Computed values

- O vacancy near the interface of a SiO2 layer on the polar faces of Al0.25Ga0.75N, 1.4 Å into the amorphous SiO2 from interface 1, the metal face, (0001), of Al0.25Ga0.75N against SiO2, total charge 0, reaction: among the atoms of the O vacancy + H2, a step that breaks Al-O, Si-Si and H-H and forms Ga-O, Ga-O, Ga-H, Si-H and Si-H: DFT-r2SCAN (remark: one path at one site in one model; a more direct path may be much lower; may include a change elsewhere in the stack; only H's modes are counted; not checked against measurements) zero-point energy correction to the forward activation energy, with hydrogen 0.004 eV, ZPE correction to the forward barrier (D) 0.003 eV, zero-point energy correction to the reverse barrier for hydrogen -0.065 eV, change in reverse barrier height due to zero-point energy, D case -0.046 eV, reaction-energy shift from zero-point motion for ¹H 0.068 eV, difference in zero-point energy between products and reactants, with deuterium 0.048 eV
- near-interface Si dangling bond with three O back-bonds at SiO2/Si(001), 3.1 Å into the amorphous SiO2 from interface 1, total charge 0, reaction: Si-Cl + H2O → Si-OH + HCl: DFT-r2SCAN (remark: one path at one site in one model; the top is that of the reactants' approach, before the bond breaks; the reactants have a lower arrangement; the products have a lower arrangement; only H's modes are counted, with one too many at the saddle; not checked against measurements) zero-point energy correction to the forward activation energy, with hydrogen 0.006 eV, ZPE correction to the forward barrier (D) 0.004 eV, zero-point energy correction to the reverse barrier for hydrogen 0.115 eV, change in reverse barrier height due to zero-point energy, D case 0.081 eV, reaction-energy shift from zero-point motion for ¹H -0.109 eV, difference in zero-point energy between products and reactants, with deuterium -0.077 eV